{"compound": "BaZnGaAl2", "space_group": "I4mm", "method": "r2SCAN meta-GGA", "electric field gradient (EFG) V_zz at aluminum nuclei [×10²¹ V/m²]": -1.99, "(V_xx − V_yy)/V_zz at the Al site": 0.10, "absolute value of the nuclear quadrupole coupling constant of aluminum [MHz]": 7.05, "highest-frequency Al NQR line [MHz]": 2.11}
{"compound": "Mg4Zn3", "space_group": "P6_3/m", "method": "r2SCAN meta-GGA", "electric field gradient (EFG) V_zz at zinc nuclei [×10²¹ V/m²]": 2.26, "(V_xx − V_yy)/V_zz at the Zn site": 0.27, "absolute value of the nuclear quadrupole coupling constant of zinc [MHz]": 6.66, "highest-frequency Zn NQR line [MHz]": 1.97}
{"compound": "Ti4Zn3In", "space_group": "P4/mmm", "method": "r2SCAN meta-GGA", "electric field gradient (EFG) V_zz at titanium nuclei [×10²¹ V/m²]": 1.37, "(V_xx − V_yy)/V_zz at the Ti site": 0.22, "absolute value of the nuclear quadrupole coupling constant of titanium [MHz]": 8.19, "highest-frequency Ti NQR line [MHz]": 1.75, "electric field gradient (EFG) V_zz at indium nuclei [×10²¹ V/m²]": -13.3, "(V_xx − V_yy)/V_zz at the In site": 0.00}
{"compound": "chalcopyrite BeSiN2", "space_group": "I-42d", "method": "r2SCAN meta-GGA", "electric field gradient (EFG) V_zz at nitrogen nuclei [×10²¹ V/m²]": -1.73, "(V_xx − V_yy)/V_zz at the N site": 0.96, "absolute value of the nuclear quadrupole coupling constant of nitrogen [MHz]": 0.854, "highest-frequency N NQR line [MHz]": 0.845}
{"compound": "Nb3AuGa2", "space_group": "Cmmm", "method": "r2SCAN meta-GGA", "electric field gradient (EFG) V_zz at gallium nuclei [×10²¹ V/m²]": -8.86, "(V_xx − V_yy)/V_zz at the Ga site": 0.13, "absolute value of the nuclear quadrupole coupling constant of gallium [MHz]": 36.7, "highest-frequency Ga NQR line [MHz]": 18.4}
{"compound": "Ba4PdGa", "space_group": "C2/c", "method": "r2SCAN meta-GGA", "electric field gradient (EFG) V_zz at palladium nuclei [×10²¹ V/m²]": -3.75, "(V_xx − V_yy)/V_zz at the Pd site": 0.96, "absolute value of the nuclear quadrupole coupling constant of palladium [MHz]": 59.8, "highest-frequency Pd NQR line [MHz]": 15.9, "electric field gradient (EFG) V_zz at gallium nuclei [×10²¹ V/m²]": 5.71, "(V_xx − V_yy)/V_zz at the Ga site": 0.14}
{"compound": "AgGaTeSe", "space_group": "I2_12_12_1", "method": "r2SCAN+rVV10", "electric field gradient (EFG) V_zz at silver nuclei [×10²¹ V/m²]": 3.72, "(V_xx − V_yy)/V_zz at the Ag site": 0.50, "electric field gradient (EFG) V_zz at gallium nuclei [×10²¹ V/m²]": -0.50, "(V_xx − V_yy)/V_zz at the Ga site": 0.48, "absolute value of the nuclear quadrupole coupling constant of gallium [MHz]": 2.08, "highest-frequency Ga NQR line [MHz]": 1.08}
{"compound": "Zr2RhZn2In6", "space_group": "P4/mmm", "method": "r2SCAN meta-GGA", "electric field gradient (EFG) V_zz at zinc nuclei [×10²¹ V/m²]": 4.82, "(V_xx − V_yy)/V_zz at the Zn site": 0.13, "absolute value of the nuclear quadrupole coupling constant of zinc [MHz]": 14.2, "highest-frequency Zn NQR line [MHz]": 4.25}